Calculated properties

crystal, symmetry, system, theory, remark, highest zone-center phonon [cm⁻¹]
ordered In₀.₈Al₀.₂Sb, "I-4, tetragonal", -, PET-MAD-S 1.6 (machine-learned potential), without LO-TO splitting, 292
GaGe₂Sb, "I-42d, tetragonal", at 3 GPa, r²SCAN, without LO-TO splitting, 294
Mn₂OsSi, "Pmmm, orthorhombic", "+2.4% biaxial strain in the (100) plane, other dimensions held", r²SCAN, "doubtful: the run may have ended in a false, metastable or unconverged electronic or spin state; without LO-TO splitting", 338
Au₃VSe₄, "P-43m, cubic", -, r²SCAN, without LO-TO splitting, 283
InGa3Te2S2, P3m1, -, PET-MAD-S 1.6+D3(BJ) (machine-learned potential), without LO-TO splitting, 311
BaSr5SSe3Te2, Cm, -0.8% uniaxial strain along [100], HSE06, without LO-TO splitting, 190
In₂Ga₂PAs₃, "P3m1, trigonal", -, r²SCAN, without LO-TO splitting, 330
ReFePt, "P3m1, trigonal", -, PBEsol, not the ground state; without LO-TO splitting, 273
Au5Sn, C2, -, r²SCAN, without LO-TO splitting, 136
Cd₃Mg₂S₄Te, "R3m, rhombohedral", -, PBEsol, without LO-TO splitting, 372
RhCu₂Ga, "P4/mmm, tetragonal", -, PBEsol, without LO-TO splitting, 250
In₃AlAs₂Sb₂, "P3m1, trigonal", at 4 GPa, GAM, without LO-TO splitting, 336